Computed values

Formula  Case  Theory  Remark  Result
clean ruthenium (0001) surface  inhibitor layer of HCOOH (bound by HCOOH → CHO2* + ½ H2), lateral cell area: 1.57 nm²  r²SCAN+rVV10  this method missed its lab check on layers' densities and losses  reaction energy per molecule for raising the grafting density from 5.1 to 6.3 nm⁻² -1.67 eV; reaction energy per molecule for raising the grafting density from 6.3 to 7 nm⁻² -1.69 eV; reaction energy per molecule for raising the grafting density from 7 to 7.6 nm⁻² -1.35 eV; reaction energy per molecule for raising the grafting density from 7.6 to 8.3 nm⁻² -0.14 eV
bare W(110)  inhibitor layer of 2,2,6,6-tetramethyl-3,5-heptanedione (enol) (bound by Hthd → C11H19O2* + ½ H2), 1.48 nm² cell  optB88-vdW//r²SCAN+rVV10  r2SCAN+rVV10 missed its lab check on layers' densities and losses; this form may be reached only by further steps  reaction energy per molecule for raising the grafting density from 0 to 0.7 nm⁻² -3.23 eV; reaction energy per molecule for raising the grafting density from 0.7 to 1.3 nm⁻² -3.38 eV; reaction energy per molecule for raising the grafting density from 1.3 to 2 nm⁻² -0.71 eV
clean TiN(100)  inhibitor layer of butanethiol (bound by BuSH → C4H9S* + ½ H2), lateral cell area: 1.78 nm²  rev-vdW-DF2//r²SCAN+rVV10  r2SCAN+rVV10 missed its lab check on layers' densities and losses  reaction energy per molecule for raising the grafting density from 0 to 0.6 nm⁻² -1.33 eV; reaction energy per molecule for raising the grafting density from 0.6 to 1.1 nm⁻² -1.39 eV; reaction energy per molecule for raising the grafting density from 1.1 to 1.7 nm⁻² -1.36 eV; reaction energy per molecule for raising the grafting density from 1.7 to 2.2 nm⁻² -1.58 eV; reaction energy per molecule for raising the grafting density from 2.2 to 3.4 nm⁻² -1.34 eV; reaction energy per molecule for raising the grafting density from 3.4 to 3.9 nm⁻² -0.85 eV
bare α-Al2O3(0001)  ordered monolayer of the carboxylic acid C9H18O2 (R-COOH → RCOO* + H*, R = octyl, H* on a surface anion)  rev-vdW-DF2  not checked against measurements; a small difference, which magnifies errors  differential reaction energy per molecule from 2.56 to 3.41 molecules/nm² (negative = favorable) -3.2 eV; differential reaction energy per molecule from 3.41 to 5.11 molecules/nm² (negative = favorable) -2.5 eV
methylated amorphous SiO2 with 2.8 Si-CH3/nm² and 1.4 OH/nm² (model of SiOCH)  inhibitor layer of CF3COOH (bound by CF3COOH + OH* → C2O2F3* + H2O), lateral cell area: 1.45 nm²  r²SCAN+rVV10  this method missed its lab check on layers' densities and losses; another form might fill its gaps; one patch of a glass that a learned potential made; the slab may have a lower form; this layer may not form  reaction energy per molecule for raising the grafting density from 0 to 0.7 nm⁻² -0.03 eV; reaction energy per molecule for raising the grafting density from 0.7 to 1.4 nm⁻² 0.85 eV
bare Cu(111)  inhibitor layer of phenylphosphonic acid (bound by PhPO3H2 → PC6H6O3* + ½ H2), 1.48 nm² cell  optB88-vdW//r²SCAN+rVV10  r2SCAN+rVV10 missed its lab check on layers' densities and losses  reaction energy per molecule for raising the grafting density from 0 to 0.7 nm⁻² -1.37 eV; reaction energy per molecule for raising the grafting density from 0.7 to 1.3 nm⁻² -1.61 eV; reaction energy per molecule for raising the grafting density from 1.3 to 2 nm⁻² -1.88 eV; reaction energy per molecule for raising the grafting density from 2 to 2.7 nm⁻² -1.81 eV; reaction energy per molecule for raising the grafting density from 2.7 to 3.4 nm⁻² -1.87 eV; reaction energy per molecule for raising the grafting density from 3.4 to 4 nm⁻² -1.81 eV
bare monoclinic HfO2(-111)  ordered monolayer of the alcohol C10H5F17O (R-OH → RO* + H*, R = 1H,1H,2H,2H-perfluorodecyl, H* on a surface anion)  rev-vdW-DF2  not checked against measurements; a small difference, which magnifies errors; at one density or more, protons moved, so the layer isn't quite the equation's product  differential reaction energy per molecule from 2.29 to 3.44 molecules/nm² (negative = favorable) -1.7 eV
clean molybdenum (110) surface  inhibitor layer of FC6H4NH2 (bound by FC6H4NH2 → C6H5NF* + ½ H2), lateral cell area: 1.54 nm²  r²SCAN+rVV10  this method missed its lab check on layers' densities and losses  reaction energy per molecule for raising the grafting density from 0 to 0.7 nm⁻² -3.06 eV; reaction energy per molecule for raising the grafting density from 0.7 to 1.3 nm⁻² -2.95 eV; reaction energy per molecule for raising the grafting density from 1.3 to 2 nm⁻² -3.00 eV
amorphous Si3N4 with 4.3 NH2 and 4.3 NH per 100 Å² of surface  inhibitor layer of pivalic acid (bound by tBuCOOH + NH2* → C5H9O2* + NH3), lateral cell area: 1.16 nm²  ωB97M-V//r²SCAN+rVV10  r2SCAN+rVV10 missed its lab check on layers' densities and losses; one patch of a glass that a learned potential made; the slab has a lower form  reaction energy per molecule for raising the grafting density from 0 to 0.9 nm⁻² -0.93 eV; reaction energy per molecule for raising the grafting density from 0.9 to 1.7 nm⁻² -0.83 eV; reaction energy per molecule for raising the grafting density from 1.7 to 2.6 nm⁻² -0.69 eV; reaction energy per molecule for raising the grafting density from 2.6 to 3.4 nm⁻² -0.46 eV; reaction energy per molecule for raising the grafting density from 3.4 to 4.3 nm⁻² 2.11 eV
amorphous Ta2O5 with 4.7×10¹⁴ OH/cm²  inhibitor layer of 3-hexyne (bound by hexyne + H* → C6H11*), lateral cell area: 1.27 nm²  rev-vdW-DF2//r²SCAN+rVV10  r2SCAN+rVV10 missed its lab check on layers' densities and losses; one patch of a glass that a learned potential made; the slab has a lower form; this layer may not form  reaction energy per molecule for raising the grafting density from 0 to 0.8 nm⁻² -1.87 eV; reaction energy per molecule for raising the grafting density from 0.8 to 1.6 nm⁻² -1.83 eV; reaction energy per molecule for raising the grafting density from 1.6 to 2.4 nm⁻² -1.69 eV; reaction energy per molecule for raising the grafting density from 2.4 to 3.1 nm⁻² -1.74 eV; reaction energy per molecule for raising the grafting density from 3.1 to 3.9 nm⁻² -1.13 eV
clean Cu2O(111) surface  ordered monolayer of the phosphonic acid C7H9O3P (R-PO(OH)2 → RPO3H* + H*, R = benzyl, H* on a surface anion)  optB88-vdW on rev-vdW-DF2 geometries  not checked against measurements; a non-stoichiometric surface may be more stable; a small difference, which magnifies errors; at one density or more, not every molecule is bonded to the surface; at one density or more, protons moved, so the layer isn't quite the equation's product; at one density or more, includes a rearrangement of the surface  differential reaction energy per molecule from 3.23 to 4.84 molecules/nm² (negative = favorable) -1.8 eV
bare Co(0001) substrate  ordered monolayer of the carboxylic acid C9H18O2 (R-COOH → RCOO* + ½ H2, R = octyl)  rev-vdW-DF2  not checked against measurements; a small difference, which magnifies errors  differential reaction energy per molecule from 3.81 to 4.76 molecules/nm² (negative = favorable) -1.7 eV; differential reaction energy per molecule from 4.76 to 5.44 molecules/nm² (negative = favorable) -1.2 eV
bare rutile TiO2(110)  ordered monolayer of the thiol C18H38S (R-SH → RS* + H*, R = octadecyl, H* on a surface anion)  BEEF-vdW on rev-vdW-DF2 geometries  not checked against measurements; sensitive to the slab's thickness; a small difference, which magnifies errors; at one density or more, protons moved, so the layer isn't quite the equation's product  differential reaction energy per molecule from 2.61 to 3.49 molecules/nm² (negative = favorable) -1.3 eV